Computed values

- decomposition of Si2H6* to SiH3SiH2* + H* over silicon-terminated NiSi2(111) with preadsorbed nickel (15.6 atoms/nm²), surface cell area 1.15 nm²: RPBE//rev-vdW-DF2 (remark: the surface itself rearranges; an adsorbate has partly split) activation barrier relative to the adsorbed reactant 0.62 eV
- wurtzite Zn0.67Mg0.33O:Zr with 2.08% cation-site substitution and 2.08% of cation sites vacant for charge compensation, stress-free, single Zn30Mg16ZrO48 special quasirandom structure, collective polarization reversal through the hexagonal-BN-like intermediate: HSE06 on r2SCAN+rVV10 geometries theoretical VBM–CBM gap (at the transition state) 3.49 eV
- SnO2 (P42/mnm) with a substitutional iodine concentration of 1.7×10²¹ cm⁻³ (3.12% of the oxygen positions), supercell with periodic neutral dopants, lattice constants from r2SCAN for the undoped host, m site, no spin-orbit: TASK on r2SCAN geometries (remark: not checked against measurements; the host is distorted throughout the cell; another form is close in energy, and other methods may prefer it) doping shift ΔEv of the lowest-energy component of the split VB edge -0.220 eV, weight of the lowest split VBM level in the spectral function 66 %, doping-induced shift of the second-lowest sublevel of the split valence band edge 0.370 eV, spectral weight of the second-lowest sublevel of the split valence band edge 13 %
- the reaction SiH3Cl* → SiH2Cl* + H* on Si-terminated TaSi2(10-12) precovered with 15.7 F per nm², 1.53 nm² cell: harmonic transition-state theory on RPBE//rev-vdW-DF2 (remark: the layer has a lower arrangement that the search missed; the surface itself rearranges; counts from the reactant's rearranged layer; the top may be too high, as its layer is in a higher form than the reactant's; the search may have missed a lower arrangement of the layer; may include a further rebuilding of the surface; the saddle is mainly another motion than the bond's breaking) log₁₀ of the reaction probability per gas-surface collision at 300 °C, without blocking by the layer -18.2
- CaTiO3-based perovskite alloy with 6 Sr on the Ca sublattice and 6 Hf on the Ti sublattice per 8 formula units, SG P1, 1 SQS cell, unstressed, pc axes a ≤ b ≤ c: PBEsol on r2SCAN+rVV10 geometries (remark: not checked against measurements) average Born effective charge of Hf along the a axis 5.91 e, mean Hf BEC along b 5.89 e, average Born effective charge of Hf along the c axis 5.69 e, average Born effective charge of Ti along the a axis 5.96 e, mean Ti BEC along b 5.94 e, average Born effective charge of Ti along the c axis 5.61 e
- AlRu (space group Pm-3m, cubic), vacancy-mediated palladium diffusion, from substitutional Pd on the Al sublattice plus an Al vacancy, the most stable pair having Pd on an Ru site: RPBE on r2SCAN geometries (remark: not checked against measurements; a structure wasn't relaxed in its final electronic state; a lower, disordered structure isn't counted; the vacancy wasn't relaxed in its final electronic state) solute–vacancy binding energy (positive = attractive) 0.43 eV
- NH2/NH-terminated β-Si3N4(0001) (6.0 NH2 nm⁻², 6.0 NH nm⁻²), band of the twist of CH2 bonded to two C (mixed with the twist of CH2 bonded to C and Si; one mode per cell) at the reacting site after the step N-H* + Si(nPr)(OMe)3 → N-Si(nPr)(OMe)2* + MeOH, cell area 1.5 nm²: rev-vdW-DF2 (remark: such values missed their lab check in r2SCAN+rVV10; the product may have lower forms) harmonic wavenumber 1287 cm-1
- pristine Ru(0001), surface Ru atom (bonded to H and 9 Ru, and to C of the adsorbate; level with the adsorbate-free surface's top heavy atom; one of 4 alike) beside intact adsorbed HfCp2Me2, coverage 0.99 × 10¹⁴ cm⁻²: PBEsol ΔSCF on r2SCAN+rVV10 geometries (remark: its lab check passed, but had no case like this; partly dissociated, with a bond stretched by over 18%) Ru 3d5/2 BE (vs. EF, one-point calibration to experiment) 279.77 eV, XPS chemical shift of Ru 3d5/2 from the substrate component -0.23 eV
- B-Nb2O5 (space group C2/c), vanadium (V, which isn't a vacancy) on Nb's site: r2SCAN with HSE06 band edges (remark: a charge may not be stable; a further charge may be stable; this method missed its lab check) lower limit of the stable charge states -3 e
- polar orthorhombic (Pca21) HfO2 with Mg on 6.25% of the cation sites and Mo on 6.25% of the cation sites, stress-free, one quasi-random Hf28Mg2Mo2O64 cell, uniform polarization reversal with the polar and spacer layers swapping roles: r2SCAN+rVV10 (remark: not checked against measurements; another path to the same state is lower) polarization reversal barrier 66.7 meV per formula unit
- GeSe2 in non-crystalline form, reaction Ge-Se + HBr → Ge-Br + H-Se of one molecule with one Ge-Se bond, one 2.5 Å bond screened for a low transition-state energy, first shell of attacked Ge: 3 Se, of leaving Se: 2 Ge at 93° from the bond, before the molecule is introduced: r2SCAN+rVV10 (remark: a learned potential made the glass) partial charge of the attacked germanium from Bader analysis 0.70 e, AIM charge on the departing selenium atom -0.56 e
- C_O-F complex near the a-HfO2/a-In2O3 interface, z = 6.4 Å into amorphous In2O3, with z = 0 at interface 1: r2SCAN meta-GGA (remark: one site in one model; shallow levels aren't counted; includes a wider rearrangement of the stack; its depth differs with its charge) equilibrium charge state over the entire bandgap of amorphous In2O3 5 e
- HfSiO4 (space group I41/amd), Si on Hf's site next to a vacancy of Hf, charge -1, spin 1/2, about C1 symmetry, nucleus: Si with 4 O at 1.61 to 1.70 Å, 1.7 Å from the atom with the most spin: r2SCAN on HSE06 geometries Voronoi atomic spin population ρ -0.009 electrons
- the product complex of the gas-phase silylation Sn(N(CH3)2)4 + SiH4 → Sn(N(CH3)2)3(SiH3) + HN(CH3)2, singlet: ωB97M-V//ωB97X-D3(BJ) (remark: not checked against measurements) enthalpy minus the summed enthalpies of the isolated reactants, all at 298 K -52.4 kJ/mol
- rutile (TiO2), Ir_Ti, total magnetic moment 2 μB for q = +3 and 3 μB for q = +2: HISS (remark: the spin is unsure; depends on the cell's size; such values missed their lab check) luminescence band width at 0 K for capture of an electron by the defect with charge +3 0.49 eV
- gaseous Nb(iPr)F4⁺, doublet, cation of: tetrafluoro(isopropyl)niobium: ωB97X-D3(BJ) ZPE 2.750 eV
- gaseous In(NH2)2F: ωB97X-D3(BJ) total dipole moment 3.77 D
- an uncharged 180° domain wall in an SnS-type monolayer of SnGeTe2 (Ge and Te above, Sn and Te below), started between two rows, two walls per 10 cells: GGA-PBEsol (remark: not checked against measurements; the wall may be at a saddle, and functionals differ widely) DW energy EDW (negative if the striped state is preferred) 20.07 meV/Å, wall width w from the largest gradient between rows 10.1 angstrom, polar displacement ratio u_max/u0 (peak between walls over uniform layer) 0.95
- gas-phase dissociative ionization e⁻ + SbCl3(OMe2) → SbCl2(OMe2)⁺ + Cl + 2 e⁻: ωB97M-V//ωB97X-D3(BJ) (remark: not checked against measurements) thermochemical threshold at 0 K 10.09 eV
- a-Ga-Zn-O (cation ratio Ga:Zn = 1:1), O atom (bonded to 2 Ga and 1 Zn; 1.61 Å from the defect) at interstitial H (charge +1; as a hydroxyl; nearest metals Ga at 2.3 Å, Zn at 2.4 Å, Zn at 2.5 Å, Ga at 2.7 Å and Ga at 2.8 Å): r2SCAN meta-GGA (remark: such values missed their lab check; a learned potential made the glass) ¹⁷O C_Q 2.91 MHz, quadrupolar asymmetry 0.49
- adsorbed Co(PF3)4 on the Si-terminated (111) surface of CoSi2 at a preadsorbed Si coverage of 6.1 atoms nm⁻², surface cell area 1.49 nm²: RPBE//rev-vdW-DF2 (remark: the same calculation in rev-vdW-DF2 missed its lab check on clean surfaces; the surface itself rearranges) ΔEf [Co(s), HF(g), PH3(g), H2(g) reference] -5.61 eV, adsorption energy penalty vs. the clean surface (positive = weaker binding) -1.29 eV
- (101) surface of α-cristobalite SiO2 with 4.9 Q³ silanols/nm², band of the Zn-C stretch of CH2 bonded to C and Zn (one mode per cell) at the reacting site after the step O-SiMe3* + ZnEt2 → O-ZnEt* + SiMe3Et (earlier: SiMe3(NMe2) binds at O-H and loses NMe2 as HNMe2), cell area 1.6 nm²: rev-vdW-DF2 (remark: not checked against measurements; the product may have lower forms; less sure, as it couples to atoms that were held) infrared band strength per cell for out-of-plane polarisation 6.8 km/mol
- a-In-Ga-O (cation ratio In:Ga = 2:1), In atom (bonded to 5 O; 3.99 Å from the defect) at interstitial H (charge +1; as a hydroxyl; nearest metals In at 2.3 Å, Ga at 2.4 Å, Ga at 2.7 Å, In at 3.0 Å and In at 3.2 Å): HSE06 on r2SCAN geometries (remark: such values missed their lab check, which had only other elements; a learned potential made the glass) quadrupole coupling constant C_Q of ¹¹⁵In -289 MHz
- gas-phase abstraction Rh(EtCp)(CO)2 + O → Rh(cyclo[C(CHCH3)CHCHCHCH])(CO)2 + OH: ωB97X-D3(BJ) activation entropy ΔS‡ at 298 K and 1 bar (triplet pathway, relative to isolated reactants) -129.6 J/(mol K), ΔZPVE from separated reactants to the transition state on the triplet PES -13.9 kJ/mol
- amorphous Ga-Zn oxide (Ga:Zn = 5:1), Zn atom (bonded to 4 O; 2.22 Å from the defect) at an O vacancy (charge +2; the missing O was bonded to 2 Ga and 1 Zn; nearest metals Zn at 2.2 Å, Ga at 2.4 Å, Ga at 2.9 Å, Zn at 3.3 Å and Ga at 3.3 Å): r2SCAN meta-GGA (remark: such values missed their lab check; a learned potential made the glass; includes a lasting rearrangement of the glass) C_Q (e²qQ/h) of ⁶⁷Zn 17.4 MHz, quadrupolar asymmetry 0.65
- ZnGaInO4 (space group P2/m, monoclinic), nearest-neighbor O_i–O_i pair, ordered cation arrangement, net magnetization 0 μB (q = 0), 1 μB (q = -1), local-minimum rather than ground-state structure for q = 0: DD-r2SCAN (remark: it has rearranged away from the named sites; one charge is never the lowest (negative U); the pair isn't bound at some charges) acceptor ionization energy (-1/0) 2.69 eV, transition level ε(-1/0) measured down from the CBM 1.40 eV
- amorphous phase of In-Ga-Zn-O with 1:3:2 cation stoichiometry, Ga atom (bonded to 5 O; 2.36 Å from the defect) at an O vacancy holding one H (charge +1; as H on metal; the missing O was bonded to 1 Ga and 3 Zn; nearest metals Zn at 1.9 Å, Zn at 1.9 Å, Ga at 2.4 Å, Zn at 3.0 Å and Ga at 3.4 Å): HSE06 on r2SCAN geometries (remark: such values missed their lab check; a learned potential made the glass) ⁷¹Ga quadrupole coupling C_Q (eQV_zz/h) 28.6 MHz
- MoN (space group Pnma, orthorhombic), Zn_Mo: r2SCAN meta-GGA net Bader charge of zinc 1.16 e, magnetic moment on the Zn atom 0 μ_B, relaxation volume -0.9 Å³, shortest Zn-N interatomic distance 2.15 angstrom, shortest Zn-Mo interatomic distance 2.76 angstrom
- the reaction Al(iPr-amd)I2* → AlI2* + iPr-amd* on Al/Cu-terminated θ-CuAl2(101), iPr-amd: N,N'-diisopropylacetamidinate: RPBE//rev-vdW-DF2 TS energy vs. gas-phase reactant 0.96 eV
- 4H-SiC (space group P63mc, hexagonal), nearest-neighbor Si_C–Mg_Si pair, 4H structure, net charge +3, Cs-symmetric geometry: HSE06 at r2SCAN's lattice average distance between the defect Si atom and 3 neighboring C atoms 1.843 angstrom
- galena (PbS) (space group Fm-3m, cubic), Ag_i, using elemental reference phases for the atomic chemical potentials: r2SCAN+rVV10 with HSE06 band edges (remark: a lower state may be missing; not checked against measurements) E_form (EF at midgap) 1.37 eV, energetically most favorable charge state, Fermi level halfway between VBM and CBM 1 e
- the reaction Sc(MeCp)2* → Sc(cyclo[C(CH2)CHCHCHCH])(MeCp)* + H* on Sc/Si-terminated ScSi(010) (axes c < a < b): r2SCAN+rVV10//rev-vdW-DF2 (remark: this method puts whole depositions too far uphill) reaction energy for separately adsorbed reactants and products -0.01 eV